Computed values

Q: What does LDA give for tetragonal Ni₆CuAgAl₄ (space group I4/mmm, #139)?
A: The volume is 11.5 Å³/atom.

Task: estimate the PBEsol result for the tetragonal RuNi₈(101) surface (space group I4/mmm, #139) (12.7 Å thick film).
Answer: work function 4.95 eV

Task: estimate the PBEsol result for BaAgBiTe3 (space group P21/m).
Answer: mean electron effective mass 0.21 m_e

Task: estimate the r2SCAN result for In substituting for Hg in Cu2HgSiSTe3 (space group Cm) (1 in 4).
Answer: substitution energy 0.01 eV

Task: estimate the r2SCAN+rVV10 result for Te substituting for Cl (site 2 of 3) in TcCl3 (space group R-3m) (1 in 18).
Answer: net spin moment of the cell 1 μB and largest spin moment on one atom 1.033 μB

Task: estimate the PBEsol result for a neutral selenium-site vacancy (VSe) (site 2 of 2) in trigonal Zn₆S₃Se₂Te (space group P3m1, #156) (36-atom cell, μi = μi(pure element)).
Answer: formation energy 3.54 eV

Task: estimate the r2SCAN+D3(BJ) result for tetragonal Y₄SnSiS₂ (space group I4̄m2, #119).
Answer: formation energy -1.64 eV/atom

Task: estimate the r2SCAN result for bismuth at the copper position (BiCu) in tetragonal copper indium telluride (CuInTe₂) (space group I4̄2d, #122) (1 out of 8) (remark: doubtful).
Answer: substitution energy 2.61 eV

Q: What does mTASK give for EuHBr (space group P4/nmm)?
A: The theoretical widest gap near the Fermi level is 0.839 eV and the theoretical gap between filled and empty levels is 0.839 eV.

Task: estimate the HSE06 result for monoclinic TaNbMoAl₉ (space group Cm, #8).
Answer: density of states within about 0.4 eV of the Fermi level 0.118 states/eV per atom, spin polarisation near the Fermi level 12.10 % and largest spin moment on one atom 0.561 μB

Task: estimate the PBEsol result for the (0001) surface of Au2Sn3 (space group P63/mmc) (6.6 Å film).
Answer: surface energy 0.63 J/m2

Task: estimate the PET-OMAD-S (machine-learned potential) result for trigonal TiTaN (space group P3m1, #156).
Answer: formation energy -1.28 eV/atom

Q: What does vdW-DF-C09 give for a neutral iridium-on-platinum antisite defect (IrPt) (site 2 of 2) in tetragonal La₈IrPt₅ (space group I4̄, #82) (28-atom cell, μi = μi(pure element)) (remark: doubtful: it includes the strain energy of another functional's geometry)?
A: The formation energy is 0.79 eV.

Task: estimate the r2SCAN result for trigonal RbTlZn₂Sb₂ (space group P3̄m1, #164).
Answer: theoretical smallest direct gap 0.955 eV

Task: estimate the r2SCAN result for the rhombohedral Ni₃AuSb₈(0001) surface (space group R3̄, #148) (7.3 Å thick film).
Answer: density of states within about 0.2 eV of the Fermi level 0.773 states/eV per atom

Task: estimate the HSE12s result for the tetragonal SrCaSb(100) surface (space group I4/mmm, #139) (9.7 Å thick film).
Answer: electron affinity 2.38 eV